Computed values

low-density a-InGaZnO4 (ρ = 5.53 g/cm³), Ga atom (bonded to 4 O; 3.21 Å from the defect) at interstitial H (charge +1; as a hydroxyl; nearest metals Zn at 2.5 Å, In at 2.6 Å, Zn at 2.6 Å, Ga at 2.7 Å and Zn at 2.9 Å)
functional: LAK on r²SCAN geometries
remark: such values missed their lab check; a learned potential made the glass; the structure isn't a minimum in HSE06; includes a lasting rearrangement of the glass
⁷¹Ga QCC (C_Q): 15.8 MHz

non-crystalline Ga2O3, Ga atom (bonded to 4 O; 3.91 Å from the defect) at an O vacancy holding one H (charge +1; as H on metal; the missing O was bonded to 3 Ga; nearest metals Ga at 1.7 Å, Ga at 1.9 Å, Ga at 2.1 Å, Ga at 3.3 Å and Ga at 3.4 Å)
functional: HSE06 on r²SCAN geometries
remark: such values missed their lab check; a learned potential made the glass
⁷¹Ga QCC (C_Q): 10.1 MHz

amorphous multicomponent oxide with In, Ga and Zn cations in a mole ratio of 1:4:1, Ga atom (bonded to 4 O; 3.74 Å from the defect) at interstitial H (charge -1; as a hydroxyl; nearest metals Ga at 2.6 Å, In at 2.7 Å, In at 2.8 Å, In at 2.9 Å and Zn at 2.9 Å)
functional: LAK on r²SCAN geometries
remark: such values missed their lab check; a learned potential made the glass; metals trap two of the electrons, and in HSE06 such forms are almost never as stable as charge +1; includes a lasting rearrangement of the glass; the sign means little, as η is near 1
⁷¹Ga QCC (C_Q): -14.7 MHz

amorphous multicomponent oxide with In, Ga and Zn cations in a mole ratio of 1:3:2, Ga atom (bonded to 5 O; to 4 O without the defect; 2.76 Å from the defect) at interstitial H (charge -1; as H on metal; nearest metals Ga at 1.6 Å, Ga at 2.4 Å, Zn at 2.4 Å, Ga at 2.8 Å and Zn at 2.9 Å)
functional: HSE06 on r²SCAN geometries
remark: such values missed their lab check; a learned potential made the glass; usually not the lowest form at this charge; includes a lasting rearrangement of the glass
⁷¹Ga QCC (C_Q): 22.5 MHz

amorphous multicomponent oxide with In, Ga and Zn cations in a mole ratio of 2:1:1, Ga atom (bonded to 4 O; 3.64 Å from the defect) at interstitial H (charge +1; as a hydroxyl; nearest metals In at 2.7 Å, In at 2.7 Å, In at 2.8 Å, In at 3.2 Å and Ga at 3.4 Å)
functional: LAK on r²SCAN geometries
remark: such values missed their lab check; a learned potential made the glass
⁷¹Ga QCC (C_Q): -9.8 MHz

amorphous In-Ga-Zn oxide (In:Ga:Zn = 4:2:3), Ga atom (bonded to 4 O at 1.79 to 1.88 Å), defect-free, quenched sample 2
functional: LAK on r²SCAN geometries
remark: such values missed their lab check; a learned potential made the glass
⁷¹Ga QCC (C_Q): -19.0 MHz

amorphous multicomponent oxide with In, Ga and Zn cations in a mole ratio of 2:2:1, Ga atom (bonded to 5 O at 1.87 to 2.09 Å), non-defective cell, melt-quench realization 3
functional: r²SCAN with semicore states
remark: such values missed their lab check; a learned potential made the glass
⁷¹Ga QCC (C_Q): -21.5 MHz

amorphous multicomponent oxide with In, Ga and Zn cations in a mole ratio of 3:1:1, Ga atom (bonded to 5 O; 2.96 Å from the defect) at interstitial H (charge -1; as a hydroxyl; nearest metals Zn at 2.3 Å, Zn at 2.5 Å, In at 2.5 Å, In at 2.8 Å and Ga at 3.0 Å)
functional: HSE06 on r²SCAN geometries
remark: such values missed their lab check; a learned potential made the glass; metals trap two of the electrons, and in HSE06 such forms are almost never as stable as charge +1; includes a lasting rearrangement of the glass
⁷¹Ga QCC (C_Q): -16.6 MHz

amorphous multicomponent oxide with In, Ga and Zn cations in a mole ratio of 5:1:6, Ga atom (bonded to 4 O; 3.36 Å from the defect) at interstitial H (charge +1; as a hydroxyl; nearest metals Zn at 2.6 Å, Ga at 2.7 Å, Zn at 2.8 Å, Zn at 2.8 Å and In at 2.9 Å)
functional: LAK on r²SCAN geometries
remark: such values missed their lab check; a learned potential made the glass
⁷¹Ga QCC (C_Q): -17.4 MHz

amorphous Ga-Zn oxide (Ga:Zn = 5:1), Ga atom (bonded to 4 O; 3.43 Å from the defect) at an O vacancy holding two H (charge 0; as two H on metals; the missing O was bonded to 3 Ga; nearest metals Ga at 1.6 Å, Ga at 2.0 Å, Ga at 2.1 Å, Ga at 3.5 Å and Ga at 3.5 Å)
functional: LAK on r²SCAN geometries
remark: such values missed their lab check; a learned potential made the glass
⁷¹Ga QCC (C_Q): -21.8 MHz

amorphous multicomponent oxide with In, Ga and Zn cations in a mole ratio of 1:2:1, Ga atom (bonded to 4 O; 3.39 Å from the defect) at interstitial H (charge -1; as H on metal; nearest metals Ga at 1.7 Å, Zn at 1.7 Å, Ga at 2.5 Å, Zn at 2.7 Å and Ga at 3.0 Å)
functional: LAK on r²SCAN geometries
remark: such values missed their lab check; a learned potential made the glass; usually not the lowest form at this charge; includes a lasting rearrangement of the glass
⁷¹Ga QCC (C_Q): -11.9 MHz